Simulation summary

We ran MS2 on the ordered Ga₀.₅Al₀.₅P(112̄0) surface (R3m, #160) (film thickness 7.7 Å) and found that its CBM depth below vacuum is 4.28 eV. When a 2D slab of ordered InTe₀.₅Se₀.₅ (R3m, #160) (1-layer-thick film) is calculated with PBE+D3(BJ) (remark: doubtful), the CBM depth below vacuum is 4.14 eV. When a sheet of WSeTe (R3m) (3 layers) is calculated with PBE+rVV10L (remark: doubtful), the CBM depth below vacuum is 3.23 eV. When the ordered In₀.₇₅Ga₀.₂₅N(010) surface (Cm, #8) (film thickness 5.2 Å) is calculated with DFT-PBEsol, the CBM depth below vacuum is 4.83 eV. When the (100) surface of Cd5Se2Te3 (I-4m2) (6.7 Å film) is calculated with DFT-PBEsol, the CBM depth below vacuum is 4.04 eV. We ran DFT (LDA) on a (0001)-cut slab of Si₃N₄ (thickness ~7 Å, P replacing the outermost N atoms) and found that its CBM depth below vacuum is 4.63 eV. When a (110) slab of thortveitite (Sc₂Si₂O₇) (C2/m, #12) (film thickness 5.1 Å) is calculated with DFT-PBEsol, the CBM depth below vacuum is 3.29 eV. We ran DFT-PBE on the Ga₂NP(112̄0) surface (R3m, #160) (film thickness 7.1 Å) and found that its CBM depth below vacuum is 4.35 eV. When the (11-20) surface of GaAl2As2Sb (P3m1) (4.1 Å film) is calculated with DFT-HSE06, the CBM depth below vacuum is 3.44 eV. When the ordered Ge₀.₇₅Si₀.₂₅(101̄0) surface (P6₃mc, #186) (13.9 Å film with H-terminated surfaces) is calculated with DFT-r2SCAN, the CBM depth below vacuum is 3.66 eV. We ran HSE06@PBE on a sheet of WSeS (C2/m) (2 layers) and found that its CBM depth below vacuum is 3.40 eV. We ran r2SCAN+D3(BJ) on a 2D slab of ordered ZrNCl₀.₇₅Br₀.₂₅ (remark: doubtful) and found that its CBM depth below vacuum is 4.57 eV. We ran DFT (LDA) on a 2D slab of Al₂ZnP₂I₂ (Fmm2, #42) (1-layer-thick film) (remark: doubtful) and found that its CBM depth below vacuum is 3.71 eV. We ran optB88-vdW on a 2D slab of ordered Sn₀.₅Ge₀.₅Se₂ (P2/m, #10) (1-layer-thick film) and found that its CBM depth below vacuum is 5.76 eV. When the (001) surface of rock-salt PbTe (Fm-3m) (19.7 Å film) is calculated with DFT (LDA), the CBM depth below vacuum is 4.06 eV. When PbTe (cubic, Fm-3m) is measured, the electron affinity is 4.6 eV (298 K). When the alpha-quartz SiO₂(0001) surface (film thickness 5.5 Å) is calculated with DFT-PBE, the CBM depth below vacuum is 4.59 eV. In the lab, SiO2 (amorphous) shows an electron affinity of 0.9 eV (298 K). We ran HSE06@PBE on a 2D slab of ordered Ba₀.₅Ca₀.₅BiS₂F and found that its CBM depth below vacuum is 4.25 eV. When the ordered Mg₀.₅Zn₀.₅O(112̄0) surface (P3m1, #156) (film thickness 6.5 Å) is calculated with HSE06@PBE, the CBM depth below vacuum is 3.27 eV. When a (112̄0)-cut slab of GeTe (thickness ~10 Å, Pb replacing the outermost Ge atoms) is calculated with DFT-PBEsol, the CBM depth below vacuum is 3.82 eV. When the (10-10) surface of wurtzite BP (P63mc) (13.8 Å film) is calculated with rSCAN, the CBM depth below vacuum is 4.51 eV. When a 2D slab of InBi₂SbTe₆ is calculated with SCAN (remark: doubtful), the CBM depth below vacuum is 4.77 eV. We ran DFT (LDA) on a 2D slab of Janus SnSSe (P3m1, #156) (1-layer-thick film) (remark: doubtful) and found that its CBM depth below vacuum is 5.34 eV. We ran DFT-PBEsol on the (110) surface of InAlN2 (I-42d) (8.4 Å film) and found that its CBM depth below vacuum is 4.48 eV. We ran DFT-PBE on the (010) surface of SnS (Pnma) (6.0 Å film) and found that its CBM depth below vacuum is 4.07 eV. Experiment gives SnS (Pnma) an electron affinity of 3.65 eV (single crystal, 300 K, XPS and IPES).